1. kesterite Ag2ZnSiS4, ion: Ag, by: vacancy, directions: 1: a learned potential (on structures that it relaxed and DFT didn't) Ag vacancy migration barrier along the lowest-energy path (machine-learning potential) 0.39 eV